Calculated properties

formula  system  method  remark  E_seg at the most stable segregation site, relative to a substitutional site in bulk NiAl (negative if bound) [eV]
Ni_Al at the Σ5 (210)[001] STGB of CsCl-type NiAl  a single antisite in a boundary cell of area 0.73 nm²  GGA-PBEsol  not checked against measurements  -0.27